Simulation summary

## CdHgS2 [R3m]
PET-OMat-S (machine-learned potential) results
volume: 26.5 Å³ per atom

## K2TaNbO6 [Fm-3m]
PET-OMat-S (machine-learned potential) results
volume: 13.2 Å³ per atom

## GaAlAsSb [R3m], biaxial ε∥ = -1.5%, (0001) plane
PBEsol results
energy relative to the unstrained cell: 5.229 meV/atom
mean in-plane stress, positive in tension: -2.158 GPa

## WHfS3Se, nanosheet, in the WMoS3Se lattice
LDA results
density of states within about 0.2 eV of the Fermi level: 0.491 states/eV per atom

## HfSiC2 [R3m]
r2SCAN results
remark: doubtful: the cell is unstable against strain in DFT
elastic constant C44: 2.79 GPa
Poisson's ratio (Hill average): 0.398

## Rb2RuHgF6 [Fm-3m]
vdW-DF-cx results
largest spin moment on one atom: 1.480 μB

## Mg2InAl3O8 [R-3m]
SevenNet-l3i5 (machine-learned potential) results
remark: without LO-TO splitting
highest zone-center phonon: 669 cm⁻¹

## Sr3Ti2SnO9 [P4/mmm], -0.8% uniaxial strain along [001]
PBE results
remark: doubtful
hole mass (harmonic mean over directions): 1.151 m_e

## HfGeTiSiO8 [I-4m2], external pressure of 5 GPa
PBEsol results
volume: 10.6 Å³ per atom

## purple plague (gold dialuminide) [Fm-3m], external pressure of 6 GPa
PBE results
density of states within about 0.2 eV of the Fermi level: 0.297 states/eV per atom
mean Fermi velocity: 11.01 10⁵ m/s

## PrYAl4 [F-43m], (001)-plane biaxial strain: +2%, cell clamped out of plane
PBE results
density of states within about 0.2 eV of the Fermi level: 1.748 states/eV per atom
spin polarisation near the Fermi level: 61.64 %
largest spin moment on one atom: 2.057 μB
mean in-plane stress, positive in tension: 3.309 GPa

## Mn5HgTe6 [P3m1]
PBE results
density: 5.193 g/cm³
mean distance to the nearest neighbour: 2.767 Å
lattice constant a: 4.552 Å
lattice constant c: 22.11 Å
mean distance from the Mn site to its 4 nearest neighbours: 2.766 Å

## Cd2ZnSe2Te [Immm]
LDA results
volume: 22.0 Å³ per atom

## Ga13Ge2 [R-3m]
PET-OMAD-S (machine-learned potential) results
formation energy: 0.08 eV per atom

## Co (cobalt metal) [Fm-3m]
SevenNet-0 (machine-learned potential) results
bulk modulus: 123 GPa
lab value: bulk modulus = 187 GPa (fcc)

## PbAl2TiO6 [P4/mmm]
PBE results
elastic constant C33: 307.8 GPa
elastic constant C44: 108.2 GPa
Poisson's ratio (Hill average): 0.255
longitudinal speed of sound in a polycrystal: 7.069 km/s
transverse speed of sound in a polycrystal: 4.056 km/s
elastic Debye temperature: 617.1 K